{"compound": "Hg7S3SeTe3", "space_group": "R3m", "system": "on the lattice of Cd7S3SeTe3", "method": "PET-OMat-S (machine-learned potential)", "lowest optical-branch frequency at the BZ center (negative for an imaginary mode) [1/cm]": 12.17}
{"compound": "PtGeSi", "space_group": "P-62m", "method": "PET-OMat-S (machine-learned potential)", "lowest optical-branch frequency at the BZ center (negative for an imaginary mode) [1/cm]": -87.53}
{"compound": "PbCd3S4", "space_group": "Cm", "method": "HSE", "lowest optical-branch frequency at the BZ center (negative for an imaginary mode) [1/cm]": 30.84}
{"compound": "CaGeO3 perovskite", "space_group": "Pnma", "system": "-0.5% uniaxial strain along [001]", "method": "r2SCAN+D3(BJ)", "lowest optical-branch frequency at the BZ center (negative for an imaginary mode) [1/cm]": 153.0, "mean high-frequency relative permittivity": 4.040, "long-wavelength index of refraction (isotropic average)": 2.010}